Computed values

DFT-PBEsol gives TaNiGa (Cmcm) (-3% biaxial strain in the (010) plane) a density of states within about 0.2 eV of the Fermi level of 0.469 states/eV per atom, an energy relative to the unstrained cell of 16.24 meV/atom and a mean in-plane stress, positive in tension of -6.364 GPa.